DFT results

r²SCAN+U shifted to the HSE06 gap run on MnO(SO4) (Pnma) finished: theoretical onset above band gap = 0.12 eV, onset of direct absorption at 10 per μm = 3.56 eV, direct absorption at 589 nm = 2.2 per μm, efficiency of an ideal solar cell 0.5 μm thick by direct absorption = 19.4 %
r2SCAN run on Ba3Ag4Ge2 (C2/m) finished: states at the Fermi level per eV per atom of its element (Ba 5d) = 0.37, states at the Fermi level per eV per atom of its element (Ag 4d) = 0.058, states at the Fermi level per eV per atom of its element (Ge 4s) = 0.023, states at the Fermi level per eV per atom of its element (Ge 4p) = 1.10
r²SCAN+rVV10 run on triclinic Ga4La5Sb10Sn (P1, #1) finished: electrons per atom (filled shells, Ga 4p) = 1.9, electrons per atom (filled shells, Sn 5s) = 1.4, band centre from the Fermi level (filled shells, Sn 5s) = -7.62 eV, electrons per atom (filled shells, Sn 5p) = 2.4, electrons per atom (filled shells, Sb 5s) = 1.6, band centre from the Fermi level (filled shells, Sb 5s) = -9.13 eV
r2SCAN run on hexagonal AuCaIn (P63/mmc, #194) finished: resistivity times mean free path along worst axis = 15.8 ×10⁻¹⁶ Ω m²
r²SCAN+rVV10 run on monoclinic C2H3KN10O3 (P21/c, #14) finished: field gradient Vzz (K) = -1.95 ×10²¹ V/m², field gradient's asymmetry (K) = 0.89, quadrupole coupling size (K) = 2.85 MHz, highest NQR line (K) = 1.60 MHz
r2SCAN run on cubic AlPd6Y12 (Im-3, #204) finished: mean Bader charge (Y) = 1.27 e, mean Bader charge (Pd) = -2.01 e, mean Bader charge (Al) = -2.58 e
r2SCAN run on triclinic FeP3 (P-1, #2) finished: shear modulus = 135 GPa, Young's modulus = 313 GPa, Poisson ratio = 0.16, density = 4.50 g/cm³, hydrostatic bulk modulus = 152 GPa, universal anisotropy index = 0.23
HSE06 run on tetragonal Bi2MgRb2Yb (P-4m2, #115) finished: theoretical least direct gap = 1.09 eV, theoretical band gap with spin-orbit coupling = 0.61 eV, theoretical least direct gap with spin-orbit coupling = 0.65 eV